DFT results

orthorhombic Ba5P4 [Cmce, #64], +1.5% biaxial strain in the (001) plane by GLLB-SC → calculated smallest direct gap 2.410 eV
Ir4Mg3In5 [P-43m] by PBEsol → density of states within about 0.4 eV of the Fermi level 0.397 states/eV per atom
monoclinic AlGaS3 [Cc, #9] by r²SCAN+D3(BJ)-ATM (remark: without LO-TO splitting) → top optical phonon 506 cm-1
NbRuZn [P63/mmc] by HSE06 (remark: without LO-TO splitting) → top optical phonon 277 cm-1
monoclinic InAgRbF6 [C2, #5] by PBEsol → bulk modulus 25 GPa
tetragonal Co4Rh [I4/m, #87] by r²SCAN+rVV10 → net moment 1.71 μB/atom
orthorhombic MoNbSi2 [Imm2, #44] by PET-OMat-S (machine-learned potential) → volume 16.1 Å³/atom
tetragonal PdPtCo2Si2 [P4mm, #99], +0.75% uniaxial strain along [110] by HSE06 → lowest optical phonon at the zone centre (negative if imaginary) 102.4 cm⁻¹